Simulation summary

Th at the Σ5 (210)[001] symmetric tilt grain boundary in fcc Ir, substituting on the most open Ir site, one solute atom per 0.83 nm² by r2SCAN (remark: this method missed its lab check) -> segregation energy relative to a substitutional site in bulk Ir (negative = favorable segregation) -3.05 eV